hexagonal HfTiCAs [P63mc] / DFT-r2SCAN / average Bader charge of Hf 1.83 e / average Bader charge of Ti 1.61 e / average Bader charge of C -2.11 e / average Bader charge of As -1.34 e
tetragonal Li2YUF8 [I-4] / r²SCAN+U / average Bader charge of Li 0.92 e / average Bader charge of Y 2.41 e / average Bader charge of U 2.40 e / average Bader charge of F -0.83 e